Computed values

the Σ3 (111)[1-10] symmetric tilt grain boundary in L12 Al3Sc, pulled along its normal at 0 K with the lateral lattice held, 40-site bicrystal 5.8 Å across at its narrowest with boundaries 12 Å apart, 450 eV cutoff, strain counted from the clean bicrystal's length by r²SCAN => d(Al–Al) of the most-stretched pair at ε = 0% 2.85 Å, radius of the largest cavity at a strain of 0%, from its centre to the nearest nucleus 2.0 Å, radius of the largest cavity at a strain of 24%, from its centre to the nearest nucleus 2.6 Å, peak sideways sliding between neighbouring atoms at ε = 24% 0.2 Å